Formula & Case & Functional & Remark & Fermi level above the amorphous InGa$_{3}$Zn$_{2}$O$_{8}$ VBM at which charge states +2 and 0 have equal formation energy [eV] \\
\hline
an O vacancy near the interface of amorphous HfO2 on amorphous InGa3Zn2O8 & 2.5 Å into the amorphous InGa3Zn2O8 from interface 1 & DFT-HSE06 & one site in one model; the glass itself may hold the carrier; includes a wider rearrangement of the stack; a lower structure may be missing; this method missed its lab check & 2.78 \\